First-principles data

Formula	System	Functional	Remark	Result
(10-10)-oriented AlN whose outermost Al atoms each carry one NH2 and whose outermost N atoms each carry one H	Br atom (in AlBr2; bonded to Al; accepting 3 H bonds from N; one of 2 alike) of the adsorbed product of the step N-H* + AlBr3 → N-AlBr2* + HBr, surface coverage 1.08 nm⁻²	HSE06 ΔSCF on r2SCAN+rVV10 geometries	its lab check passed, but had no case like this; the product may have lower forms	core-level Br 3d5/2 binding energy (from the vacuum level of the adsorbate-free surface, calibrated to one measured line) 73.23 eV
Si(100)-(2×1) slab with one OH at the same end of every dimer in a row and one H at the opposite end	Br atom (in HBr; bonded to H; accepting an H bond from O) of reacted HBr (split into Br (with no bond to the surface) and H (on O)), surface coverage 0.85 nm⁻²	PBEsol ΔSCF on r2SCAN+rVV10 geometries	its lab check passed, but had no case like this; other products may be lower	core-level Br 3d5/2 binding energy (from the vacuum level of the adsorbate-free surface, calibrated to one measured line) 72.87 eV
gaseous boron tribromide (BBr3)	Br atom (bonded to B; one of 3 alike), isolated molecular species	r2SCAN ΔSCF on r2SCAN+rVV10 geometries	-	core-level Br 3d5/2 binding energy (from the vacuum level, calibrated to one measured line) 76.71 eV; core-level Br 3d5/2 binding-energy shift (relative to Br bonded to H in gaseous HBr) -0.65 eV; initial-state part of the Br 3d5/2 shift (relative to Br bonded to H in gaseous HBr) 0.28 eV; final-state (screening) part of the Br 3d5/2 shift (relative to Br bonded to H in gaseous HBr) -0.93 eV
bare (111)-oriented iridium surface	Br atom (in Br2Si; bonded to Si, and to Ir of the surface) of reacted SiBr4 (split into Br2Si (on Ir) and 2 × Br (on Ir)), surface coverage 0.98 nm⁻²	PBEsol ΔSCF on r2SCAN+rVV10 geometries	its lab check passed, but had no case like this; other products may be lower	core-level Br 3d5/2 binding energy (from the Fermi level, calibrated to one measured line) 69.03 eV